DFT results

| formula | space group | system | theory | result |
|---|---|---|---|---|
| Zr2Pd7 | C2/m | - | DFT-PBEsol | density of states within about 0.2 eV of the Fermi level 0.567 states/eV per atom |
| InScN2 | Pmc21 | on the lattice of InGaN2 | DFT-r2SCAN | transverse speed of sound in a polycrystal 2.435 km/s; elastic Debye temperature 346.8 K |